Calculated properties

CuInGeTe3Se (P1, no. 1) was studied in r²SCAN, where its calculated E_g (direct) equals 0.687 eV.
Within SevenNet-l3i5 (machine-learned potential), Mg2IrAl3 (R-3m, no. 166) is found to have a polycrystalline shear modulus in the Voigt-Reuss-Hill approximation of 36.91 GPa, a Young's modulus (Voigt–Reuss–Hill average) of 98.75 GPa, a c11 of 131.6 GPa, a c12 of 70.14 GPa, a c13 of 83.37 GPa and a c33 of 201.7 GPa.
Within SOGGA, HfTiMoCu (Imm2, no. 44) is found to have a V/N of 15.7 Å³/atom.
Na3O4F (I4/mmm, no. 139) was studied in r²SCAN, where its density equals 2.659 g/cm3, its mean nearest-neighbour distance equals 1.826 Å, its a-axis length equals 3.343 Å, its unit cell dimension c equals 16.98 Å and its average first-shell bond length around the Na site equals 2.440 Å.